Computed values

At the r2SCAN+rVV10 level, the reaction Ga(NH2)* + F* + NH3(g) → Ga(NH2)2* + HF(g) at a top Ga atom (originally bonded to 3 F and 2 O) on F-terminated β-Ga2O3(010) (11.6 F/nm²) (1.37 nm² cell) (remark: not checked against measurements; the surface is metastable, as it has a lower form) shows a reaction energy of the ligand's uptake of -0.06 eV.
According to r2SCAN+rVV10, the reaction In(dmae)2* + F* + Hdmae(g) → In(dmae)3* + HF(g) (dmae = 2-dimethylaminoethoxide) at a top In atom (originally bonded to 3 O and 3 F) on fluorinated (111) surface of cubic bixbyite In2O3, 3.4 F atoms/nm² (1.78 nm² cell) (remark: not checked against measurements; a state may be metastable; crowded by its periodic images) has a reaction energy of the ligand's uptake of 0.05 eV.
At the rev-vdW-DF2//r2SCAN+rVV10 level, the reaction Al(NMe2)2* + F* + HNMe2(g) → Al(NMe2)3* + HF(g) at a top Al atom (originally bonded to 6 F) on 6-coordinate surface site on α-AlF3(01-12) (1.92 nm² cell) (remark: not checked against measurements; a state may be metastable) shows a reaction energy of the ligand's uptake of 0.96 eV.
At the rev-vdW-DF2//r2SCAN+rVV10 level, the reaction Sr* + F* + CF3COOH(g) → Sr(CF3COO)* + HF(g) at a top Sr atom (originally bonded to 7 F) on SrF2(111) (1.29 nm² cell) (remark: not checked against measurements) shows a reaction energy of the ligand's uptake of -0.06 eV.
According to rev-vdW-DF2//r2SCAN+rVV10, the reaction Sc* + TMEDA(g) → Sc(TMEDA)* (TMEDA = tetramethylethylenediamine) at a top Sc atom (originally bonded to 6 F) on six-coordinated surface site of ScF3(100) (1.62 nm² cell) (remark: not checked against measurements) has a reaction energy of the ligand's uptake of -2.22 eV.
According to rev-vdW-DF2//r2SCAN+rVV10, the reaction FeCl2* + F* + HCl(g) → FeCl3* + HF(g) at a top Fe atom (originally bonded to 5 F) on FeF3(01-12) at its fivefold site (1.33 nm² cell) (remark: not checked against measurements; a state may be metastable) has a reaction energy of the ligand's uptake of 0.64 eV.
According to rev-vdW-DF2//r2SCAN+rVV10, the reaction Hf(OH)2* + Cl* + H2O(g) → Hf(OH)3* + HCl(g) at a top Hf atom (originally bonded to 4 O and 3 Cl) on chlorinated m-HfO2(-111) with 9.2 Cl/nm² (1.31 nm² cell) (remark: not checked against measurements; a state may be metastable; includes the strain of a crowded layer; may include a rearrangement of the surface) has a reaction energy of the ligand's uptake of -0.04 eV.
According to rev-vdW-DF2//r2SCAN+rVV10, the reaction Zr* + F* + H2(g) → ZrH* + HF(g) at a top Zr atom (originally bonded to 6 F) on ZrF4 (amorphous) (1.39 nm² cell) (remark: not checked against measurements; one site of one small amorphous model) has a reaction energy of the ligand's uptake of 1.93 eV.
According to r2SCAN+rVV10, the reaction Ga(OH)* + F* + H2O(g) → Ga(OH)2* + HF(g) at a top Ga atom (originally bonded to 5 F) on 5-fold site on the GaF3(01-12) surface (2.01 nm² cell) (remark: not checked against measurements) has a reaction energy of the ligand's uptake of -0.02 eV.
At the HSE06-D3(BJ)//r2SCAN+rVV10 level, the reaction Ti(OiPr)2* + iPrOH(g) → Ti(OiPr)3* + H* (on O) at a top Ti atom (originally bonded to 5 O) on clean rutile TiO2(110) surface (1.15 nm² cell) (remark: not checked against measurements; a state may be metastable; sensitive to the slab's thickness) shows a reaction energy of the ligand's uptake of -1.33 eV.
At the r2SCAN+rVV10 level, the reaction Al(NMe2)2* + F* + Ga(NMe2)3(g) → Al(NMe2)3* + GaF(NMe2)2(g) at a top Al atom (originally bonded to 3 F and 3 O) on fluorine-passivated α-Al2O3(0001) with 10.2 fluorine atoms per nm² (in a rebuilt form of the surface, 1.37 nm² cell) (remark: not checked against measurements; a state may be metastable; the surface has many rebuilt forms, and lower ones may exist) shows a reaction energy of the ligand's uptake of 0.93 eV.
At the r2SCAN+rVV10 level, the reaction Zr(NMe2)2* + F* + HNMe2(g) → Zr(NMe2)3* + HF(g) at the added Zr atom (originally bonded to 6 F) on β-ZrF4(100) plus one ZrF4 formula unit (1.54 nm² cell) (remark: not checked against measurements; a state may be metastable) shows a reaction energy of the ligand's uptake of 0.47 eV.